{"compound": "Ag2MgSiSe3S", "space_group": "#7", "method": "r2SCAN", "remark": "the crystal is unstable", "energy to give off solid Se [eV per Se atom]": 0.35}
{"compound": "Cu2Al2Se3S", "space_group": "#5", "method": "r2SCAN", "remark": "the crystal is unstable", "energy to give off solid Se [eV per Se atom]": 0.95}
{"compound": "YInSe2", "space_group": "R-3m", "method": "r2SCAN+rVV10", "remark": "the crystal is unstable", "energy to give off solid Se [eV per Se atom]": 1.04}
{"compound": "Rb2TeSe4", "space_group": "C2/m", "method": "r2SCAN+rVV10", "energy to give off solid Se [eV per Se atom]": 0.14}
{"compound": "Cu2InAlSe3S", "space_group": "P1", "method": "r2SCAN", "remark": "the crystal is unstable", "energy to give off solid Se [eV per Se atom]": 0.68}
{"compound": "Cu3AsSe2S2", "space_group": "#5", "method": "r2SCAN", "remark": "the crystal is unstable", "energy to give off solid Se [eV per Se atom]": -0.33}
{"compound": "Cu2CdSnSe3S", "space_group": "Cm", "method": "r2SCAN", "remark": "the crystal is unstable", "energy to give off solid Se [eV per Se atom]": 0.53}